DFT results

Calculations on BaSr₅Ag₆ [Cmmm, no. 65] with r2SCAN meta-GGA yield an electrons per atom (filled shells, Ba 5p) of 6.0, a band centre from the Fermi level (filled shells, Ba 5p) of -14.20 eV, an electrons per atom (filled shells, Ag 4d) of 9.9 and a band centre from the Fermi level (filled shells, Ag 4d) of -4.92 eV.
With r2SCAN meta-GGA, we obtain for Ag6Au5Ga [Immm] an electrons per atom (filled shells, Ag 4d) of 9.9, a band centre from the Fermi level (filled shells, Ag 4d) of -4.78 eV, an electrons per atom (filled shells, Au 5d) of 9.8, a band centre from the Fermi level (filled shells, Au 5d) of -4.44 eV, an electrons per atom (filled shells, Ga 4s) of 1.5 and a band centre from the Fermi level (filled shells, Ga 4s) of -6.41 eV.
With r2SCAN meta-GGA, we obtain for Ca3Ni4Al2 [C2/m] an electrons per atom (filled shells, Ni 3d) of 9.0, a band centre from the Fermi level (filled shells, Ni 3d) of -1.70 eV, an electrons per atom (filled shells, Al 3p) of 2.8 and a band centre from the Fermi level (filled shells, Al 3p) of -2.62 eV.
Calculations on CaNi₅In [R3̄m, no. 166] with r2SCAN meta-GGA yield an electrons per atom (filled shells, Ni 3d) of 8.9, a band centre from the Fermi level (filled shells, Ni 3d) of -1.83 eV, an electrons per atom (filled shells, In 5s) of 1.4, a band centre from the Fermi level (filled shells, In 5s) of -6.30 eV, an electrons per atom (filled shells, In 5p) of 2.6 and a band centre from the Fermi level (filled shells, In 5p) of -3.22 eV.